Computed values

GGA-PBE run on Hf₃NbO₈ in P2/m (remark: doubtful: it includes the strain energy of another functional's geometry) finished: E_form = -3.17 eV atom⁻¹
GGA-PBE run on Sc2C2IBr, sheet finished: E_form = -0.96 eV atom⁻¹
DFT-LDA run on YIn₂AlN₄ in Pmm2 (remark: doubtful: it includes the strain energy of another functional's geometry) finished: E_form = -0.78 eV atom⁻¹
PET-OMat-S (machine-learned potential) run on Zn₄S₂SeTe in P3m1 finished: E_form = -0.65 eV atom⁻¹